Computed values

La8RhZn2 (space group C2/m) / r²SCAN / nearest-neighbour La–Rh distance: 2.98 Å / nearest-neighbour La–Zn distance: 3.03 Å
Cu2MnSe4 (space group Imma) / r²SCAN / local magnetic moment on Mn: 3.30 μB
CaCo3P2 (space group C2/m) / r²SCAN / principal component of the electric field gradient at the calcium site: -1.54 ×10²¹ V/m² / η_Q(Ca): 0.44 / magnitude of the Ca quadrupole coupling constant: 1.52 MHz / highest ν_NQR(Ca): 0.319 MHz
TlCoF3 (space group Pm-3m) / r²SCAN+U / Tl 6s orbital occupancy per atom: 1.9 / centroid of the occupied Tl 6s PDOS (E_VBM = 0): -2.17 eV / Tl 6p orbital occupancy per atom: 0.5 / centroid of the occupied Tl 6p PDOS (E_VBM = 0): -3.83 eV / Co 3d orbital occupancy per atom: 7.1 / centroid of the occupied Co 3d PDOS (E_VBM = 0): -2.21 eV
Nb2CuSn (space group P4/mmm) / r²SCAN / total DOS at the Fermi energy calculated with SOC: 0.42 per eV per atom
Na3Tl4AgI8 (space group R-3m) / r²SCAN+rVV10 / ⟨V_Bader⟩(Na): 10.2 Å³ / ⟨V_Bader⟩(Tl): 33.3 Å³ / ⟨V_Bader⟩(Ag): 22.2 Å³ / ⟨V_Bader⟩(I): 49.5 Å³
Mg2Ir5GaSi2 (space group P4/mbm) / r²SCAN / Si 3p orbital occupancy per atom: 2.9 / centre of gravity of the occupied Si 3p states with respect to the Fermi energy: -5.33 eV
Cu2Ag2AuZn2 (space group C2/m) / r²SCAN / average interband ε₂ between 800 and 2500 nm: 29